crystal; symmetry; system; theory; remark; result
FeNb2; I4/mmm; (100) surface plane, 4.7 Å film; r2SCAN; -; "density of states within about 0.2 eV of the Fermi energy 0.922 states/eV per atom; spin polarization near the Fermi level 8.20 %; highest spin moment of any atom 2.817 μ_B"
La2Pd6In; P-3m1; -; SG4; doubtful; density of states within about 0.2 eV of the Fermi energy 0.322 states/eV per atom
VW8; I4/mmm; -; r2SCAN+rVV10; -; density of states within about 0.2 eV of the Fermi energy 0.380 states/eV per atom
MgPd2Sb; Fm-3m; (110) surface plane, 9.1 Å film; LDA; doubtful; density of states within about 0.2 eV of the Fermi energy 0.339 states/eV per atom
MnSb2Zr5; I4/mcm; (100) surface plane, 11.0 Å film; r2SCAN; -; "density of states within about 0.2 eV of the Fermi energy 0.727 states/eV per atom; spin polarization near the Fermi level 19.02 %; highest spin moment of any atom 1.942 μ_B"
CGe3Sn2; Imm2; -; HISS; -; density of states within about 0.2 eV of the Fermi energy 0.080 states/eV per atom
NbP3Ta2; R32; -; r2SCAN; -; density of states within about 0.2 eV of the Fermi energy 0.145 states/eV per atom
Ba3Ga2Pd2; Immm; (100) surface plane, 10.9 Å film; r2SCAN; -; density of states within about 0.2 eV of the Fermi energy 0.649 states/eV per atom
IrPd2Zn5; I4/mmm; (100) surface plane, 3.9 Å film; HSE06; doubtful; density of states within about 0.2 eV of the Fermi energy 0.335 states/eV per atom
CHfN2Zr2; I4/mmm; -; HSE06; -; density of states within about 0.2 eV of the Fermi energy 0.214 states/eV per atom
Fe3Pd5; P4/mmm; -; HSE06; -; "density of states within about 0.2 eV of the Fermi energy 0.427 states/eV per atom; spin polarization near the Fermi level -54.67 %; highest spin moment of any atom 3.499 μ_B"
fluorite-type AuGa2; -; (111) surface plane, 10.5 Å film; PBEsol; -; density of states within about 0.2 eV of the Fermi energy 0.440 states/eV per atom
Ba6IrPt; R-3; -; HISS; -; density of states within about 0.2 eV of the Fermi energy 0.815 states/eV per atom
PdPtZn4; -; (100)-cut slab, about 8 Å thick (on the ordered crystal's own axes); HSE06; -; density of states within about 0.2 eV of the Fermi energy 0.259 states/eV per atom
GaLaNi2; P63/mmc; (10-10) surface plane, 7.2 Å film; r2SCAN; doubtful; density of states within about 0.2 eV of the Fermi energy 0.622 states/eV per atom
IrTi4Zr; C2/m; (010) surface plane, 6.7 Å film; HSE06; -; density of states within about 0.2 eV of the Fermi energy 0.897 states/eV per atom
GaRhRuTa; I-4m2; (100) surface plane, 6.2 Å film; AM05; -; density of states within about 0.2 eV of the Fermi energy 0.902 states/eV per atom
Ir3Se2Te4; C2/m; -; HSE06; -; density of states within about 0.2 eV of the Fermi energy 0.136 states/eV per atom
AlIrLa; -; (010)-cut slab, about 8 Å thick (on the ordered crystal's own axes); r2SCAN; -; density of states within about 0.2 eV of the Fermi energy 0.648 states/eV per atom
Fe2Ir; C2/m; (001) surface, 11.7 Å film; PBEsol; -; "density of states within about 0.2 eV of the Fermi energy 1.254 states/eV per atom; spin polarization near the Fermi level 5.51 %; highest spin moment of any atom 2.509 μ_B"
Ag7Cu2; R-3; (10-11) surface plane, 8.3 Å film; r2SCAN+rVV10; -; density of states within about 0.2 eV of the Fermi energy 0.275 states/eV per atom
SbTaTi; I4/mmm; -; HISS; -; density of states within about 0.2 eV of the Fermi energy 0.410 states/eV per atom
Nb2Ni; I4/mcm; -; r2SCAN; -; density of states within about 0.2 eV of the Fermi energy 1.095 states/eV per atom
MnFe7; Cmmm; (100) surface, 4.2 Å film; PBEsol; doubtful; "density of states within about 0.2 eV of the Fermi energy 1.168 states/eV per atom; spin polarization near the Fermi level -45.53 %; highest spin moment of any atom 3.618 μ_B"
NiPTi2; P21/m; -; r2SCAN; -; density of states within about 0.2 eV of the Fermi energy 0.672 states/eV per atom
D019 Ni3Sn; -; -; PBEsol; -; density of states within about 0.2 eV of the Fermi energy 0.586 states/eV per atom
CoPt2Ni; Pmm2; -; OFR2; -; "density of states within about 0.2 eV of the Fermi energy 1.063 states/eV per atom; Fermi-surface average of v_F 3.087 10⁵ m/s; spin polarization near the Fermi level -61.03 %; highest spin moment of any atom 1.968 μ_B"
Sr3Mg2Al4; C2/m; (010) surface, 9.6 Å film; optB88-vdW; -; density of states within about 0.2 eV of the Fermi energy 0.589 states/eV per atom
AuBa2Mg; -; (110)-cut slab, about 8 Å thick (on the ordered crystal's own axes), with Ag for the outermost Au; HSE06; -; density of states within about 0.2 eV of the Fermi energy 0.966 states/eV per atom
Ta5W4Ru; P4/mmm; -; rev-vdW-DF2; -; density of states within about 0.2 eV of the Fermi energy 0.508 states/eV per atom
MoTaW2; Fm-3m; (110) surface plane, 6.7 Å film; HSE06; -; density of states within about 0.2 eV of the Fermi energy 0.770 states/eV per atom
AuInLa; Pnma; (001) surface plane, 12.3 Å film; HSE06; -; density of states within about 0.2 eV of the Fermi energy 0.411 states/eV per atom